{"compound": "Cu diffusion along the Σ5 (001) twist grain boundary in fcc Ir", "method": "RPBE", "remark": "the same calculation in r2SCAN missed its lab check", "segregation energy referenced to the solute's lowest-energy site in bulk Ir (negative values favor segregation) [eV]": -0.25}